La<sub>2</sub>Co (#166) by r2SCAN => g(E<sub>F</sub>) 1.08 per eV per atom
Zn<sub>4</sub>(P<sub>2</sub>Se<sub>6</sub>)<sub>3</sub> (#12) by r2SCAN+rVV10 => calculated bandgap energy 1.10 eV
ZnFe(O2)F5 (Imma) by r2SCAN+U => formation energy per atom -1.97 eV per atom
LaMnGe<sub>2</sub> (#11) by r2SCAN => Ge 4s orbital occupancy per atom 1.4, centroid of the occupied Ge 4s PDOS (E<sub>F</sub> = 0) -8.88 eV, Ge 4p orbital occupancy per atom 3.0, centroid of the occupied Ge 4p PDOS (E<sub>F</sub> = 0) -2.97 eV
V<sub>3</sub>Cr (#166) by r2SCAN => reflectance dip wavelength 390 nm, reflectivity at the dip wavelength 55 %
MgCd3(SeO3)4 (P-1) by r2SCAN => Cd 4d orbital occupancy per atom 9.9, centre of gravity of the occupied Cd 4d states with respect to the top of the valence band -6.26 eV, Se 4p orbital occupancy per atom 2.1, centre of gravity of the occupied Se 4p states with respect to the top of the valence band -4.56 eV, O 2p orbital occupancy per atom 5.0, centre of gravity of the occupied O 2p states with respect to the top of the valence band -2.54 eV
Rh3SnB (R-3m) by r2SCAN => absorptive part of the interband relative permittivity at 3 eV 14, absorptive part of the interband relative permittivity at 5 eV 8.3
Y2Ag3SbSe6 (C2/m) by r2SCAN => ⟨q<sub>Bader</sub>⟩(Ag) 0.42 e, ⟨q<sub>Bader</sub>⟩(Y) 1.96 e, ⟨q<sub>Bader</sub>⟩(Sb) 1.02 e, ⟨q<sub>Bader</sub>⟩(Se) -1.04 e
C<sub>5</sub>H<sub>7</sub>CdCl<sub>2</sub>NO<sub>2</sub> (#19) by r2SCAN+rVV10 => energy separation ΔE to the next valence band 0.00 eV
Mg<sub>5</sub>Rh<sub>3</sub> (#139) by r2SCAN => ε′(633 nm) -9.7, optical dielectric constant (imaginary part, 633 nm) 14
dicopper sulfide (Cu<sub>2</sub>S) (#166) by r2SCAN => electric field gradient V<sub>zz</sub> at S 0.98 ×10²¹ V/m², quadrupole asymmetry parameter for sulfur 0.00, magnitude of the S quadrupole coupling constant 1.64 MHz, highest NQR transition frequency for S 0.819 MHz
BaCrN<sub>2</sub> (#64) by r2SCAN => nearest-neighbour bond length d(Cr–N) 1.78 Å, nearest-neighbour bond length d(Ba–N) 2.77 Å
CaPd<sub>3</sub>Au<sub>2</sub> (#191) by r2SCAN => elastic stiffness constant C<sub>11</sub> 170 GPa, elastic stiffness constant C<sub>12</sub> 85.4 GPa, elastic stiffness constant C<sub>13</sub> 84.9 GPa, elastic stiffness constant C<sub>33</sub> 253 GPa, elastic stiffness constant C<sub>44</sub> 40.7 GPa
RbPaSe<sub>2</sub>S (#123) by r2SCAN+rVV10 => m<sub>e</sub>* (∥ ab) 5.6 m0, electron effective mass along c 3.5 m0
MgPuO<sub>4</sub> (#14) by r2SCAN => formation energy per atom -2.77 eV per atom
Cs<sub>3</sub>Fe<sub>2</sub>F<sub>9</sub> (#194) by r2SCAN+U => distance to the convex hull 0.0 meV atom⁻¹, ρ<sub>calc</sub> 4.41 g/cm³
Mn<sub>3</sub>Pt<sub>4</sub>Cu (#47) by r2SCAN => V/N 14.4 Å3/atom
LaH2At (Pmmn) by r2SCAN => conduction-band effective mass 0.59 m0
Sc<sub>2</sub>Pt<sub>2</sub>Sn (#127) by r2SCAN => absorptive part of the interband relative permittivity at 3 eV 15, absorptive part of the interband relative permittivity at 5 eV 9.7
LiLaSnTe<sub>3</sub> (#11) by r2SCAN+rVV10 => ⟨q<sub>Bader</sub>⟩(Li) 0.87 e, ⟨q<sub>Bader</sub>⟩(La) 1.71 e, ⟨q<sub>Bader</sub>⟩(Sn) 0.75 e, ⟨q<sub>Bader</sub>⟩(Te) -1.11 e
Sr2AgBi2 (C2/m) by r2SCAN+rVV10 => absorptive part of the interband relative permittivity at 0.5 eV 29, absorptive part of the interband relative permittivity at 0.75 eV 20, absorptive part of the interband relative permittivity at 1 eV 17, absorptive part of the interband relative permittivity at 1.25 eV 12, absorptive part of the interband relative permittivity at 1.5 eV 12, absorptive part of the interband relative permittivity at 2 eV 12
PrRu2B2 (Fddd) by r2SCAN => absorptive part of the interband relative permittivity at 0.5 eV 46, absorptive part of the interband relative permittivity at 0.75 eV 30, absorptive part of the interband relative permittivity at 1 eV 22, absorptive part of the interband relative permittivity at 1.25 eV 20, absorptive part of the interband relative permittivity at 1.5 eV 21, absorptive part of the interband relative permittivity at 2 eV 24
KBa<sub>2</sub>UO<sub>5</sub> (#71) by r2SCAN+U shifted to the HSE06 gap => long-wavelength limit of the optical refractive index n<sub>∞</sub> 1.89, electronic contribution to the dielectric constant 3.57, n at 589 nm 1.93, static electronic birefringence 0.074, 589 nm birefringence 0.081, V<sub>d</sub> 31
Sc<sub>3</sub>Am(BO<sub>3</sub>)<sub>4</sub> (#5) by HSE06 => calculated bandgap energy 3.57 eV